DFT results

TiNi4Ir [F-43m] by r²SCAN -> absorption cross section per unit volume of a small sphere in water from 400 to 700 nm 9.4 μm²/μm³, absorption cross section per unit volume of a small sphere in water from 700 to 1350 nm 3.4 μm²/μm³
YInS2 [R3m] by r2SCAN+rVV10 -> density-of-states mass of conduction electrons 1.5 m₀, effective density of states for electrons at T = 300 K 4.6e+19 cm^-3, energy offset of the second conduction band from the first 0.59 eV, hole effective mass m_h* 0.35 m₀, m_dh* 0.40 m₀, N_V (300 K) 6.3e+18 cm^-3
Sb2Te2S [R-3m] by HSE06 + spin-orbit coupling -> m_h* in the heaviest direction 0.12 m₀, m_dh* 0.076 m₀, N_V (300 K) 5.3e+17 cm^-3
CuZnP2O7 [P21/c] by r2SCAN shifted to the HSE06 gap -> refractive index at 42° from [001] at a wavelength of 589 nm 1.65, principal refractive index at 589 nm (21° from a) 1.76, index of refraction along b at a wavelength of 589 nm 1.77
Sr3InCrO6 [R-3c] by HSE -> calculated bandgap 3.80 eV
HoPdSn [P-62m] by r²SCAN -> interband part of Im ε(ω) at a photon energy of 0.5 eV 17, interband part of Im ε(ω) at a photon energy of 0.75 eV 8.4, interband part of Im ε(ω) at a photon energy of 1 eV 19, interband part of Im ε(ω) at a photon energy of 1.25 eV 33, interband part of Im ε(ω) at a photon energy of 1.5 eV 36, interband part of Im ε(ω) at a photon energy of 2 eV 16
Ni3Zn [C2/m] by r²SCAN -> enthalpy of formation -0.09 eV/atom
La2O2(O2) [Amm2] by r²SCAN -> C44 35.5 GPa, C55 49.6 GPa, C66 52.3 GPa
BaCu2Sb2 [P4/nmm] by r²SCAN -> ρλ product along the least favorable axis 61.2 ×10⁻¹⁶ Ω m²
CsGaSe2-mC64 [C2/c] by r2SCAN+rVV10 shifted to the HSE06 gap -> optical absorption edge at 1 μm⁻¹ (direct transitions only) 3.13 eV, calculated optical absorption onset relative to E_g 0.15 eV, optical absorption edge at 10 μm⁻¹ (direct transitions only) 3.62 eV, direct contribution to the absorption coefficient at 589 nm 0.00 per μm, photovoltaic efficiency limit of a 0.5 μm film from direct optical transitions 3.1 %
VMoFe2 [P4/mmm] by r²SCAN -> interband part of Im ε(ω) at a photon energy of 0.5 eV 52, interband part of Im ε(ω) at a photon energy of 0.75 eV 47, interband part of Im ε(ω) at a photon energy of 1 eV 42, interband part of Im ε(ω) at a photon energy of 1.25 eV 39, interband part of Im ε(ω) at a photon energy of 1.5 eV 38, interband part of Im ε(ω) at a photon energy of 2 eV 21
Sr3Ru2Ge7 [Cmmm] by r²SCAN -> intraband plasma frequency 3.54 eV, rms Fermi velocity ⟨v_F²⟩^(1/2) 4.66 ×10⁵ m/s, product of electrical resistivity ρ and carrier mean free path λ 19.5 ×10⁻¹⁶ Ω m², lowest plasma frequency ω_p 2.14 eV, ω_p,max 4.24 eV, best-axis ρλ 13.5 ×10⁻¹⁶ Ω m²
La2Ag6Ga3 [P-62m] by r²SCAN -> absorption cross section per unit volume of a small sphere in water from 400 to 700 nm 24 μm²/μm³, absorption cross section per unit volume of a small sphere in water from 700 to 1350 nm 4.2 μm²/μm³
LaAl3(BO3)4 [R32] by r²SCAN -> 2p-projected electron count per B site in the occupied bands 1.0, occupied B 2p band center relative to the valence band maximum -4.85 eV, 2p-projected electron count per O site in the occupied bands 5.0, occupied O 2p band center relative to the valence band maximum -3.15 eV
Co4InO8 [Cm] by HSE -> calculated bandgap 1.99 eV
Pd6PtSn12 [R-3] by r²SCAN -> density of states at the Fermi level with spin-orbit coupling 0.37 per eV per atom
Cs2Rb3NpO6 [C2/m] by r²SCAN -> main component V_zz of the EFG tensor at Cs 19.3 ×10²¹ V/m², EFG asymmetry parameter η at the Cs site 0.10, Cs NQCC (absolute value) 1.60 MHz, position of the highest-frequency peak in the cesium NQR spectrum 0.343 MHz, main component V_zz of the EFG tensor at Np -5.69 ×10²¹ V/m², EFG asymmetry parameter η at the Np site 0.08
Ca2ZnZrS5 [Cmc21] by r²SCAN -> average net Bader charge per Ca atom 1.55 e, average net Bader charge per Zn atom 0.93 e, average net Bader charge per Zr atom 2.21 e, average net Bader charge per S atom -1.25 e
LaRu [Pnma] by r²SCAN -> unscreened Drude plasma energy 1.77 eV, lowest unscreened intraband plasma energy over electric-field directions 1.59 eV, lowest plasmon frequency 10.04 eV, percentage of solar radiation absorbed by an opaque slab 43 %, fraction of daylight transmitted by a 10-nm-thick film 19 %, bandwidth of hyperbolic dispersion 0.00 eV
Mg2Au9 [C2/m] by r²SCAN -> C44 42.7 GPa, C55 24.5 GPa, C66 44.0 GPa, C15 -7.2 GPa, C25 -0.2 GPa, C35 6.9 GPa
Ag2CrTi2S6 [C2/m] by r²SCAN -> electron effective mass m* 1.30 m₀
CaCuCmO3Cl [P4/nmm] by r²SCAN -> shortest Cu–O bond length 1.95 Å, d_NN(Cm–O) 2.31 Å, shortest Ca–O bond length 2.46 Å, shortest Cu–Cl bond length 2.72 Å
Sc4Zn3Al [R-3m] by r²SCAN -> Sc-3d N(E_F) per eV per Sc atom 1.14, Zn-3d N(E_F) per eV per Zn atom 0.022, Al-3p N(E_F) per eV per Al atom 0.20
K2VAs2 [Ibam] by r2SCAN+rVV10 -> density-of-states mass of conduction electrons 1.2 m₀, effective density of states for electrons at T = 300 K 3.5e+19 cm^-3, separation between the lowest conduction band and the next one of the same spin 0.70 eV, hole effective mass m_h* 0.33 m₀, m_dh* 2.8 m₀, N_V (300 K) 1.2e+20 cm^-3